mBEEF predicts that Nb2Pt3 [Immm] has a V/N of 15.5 Å^3/atom.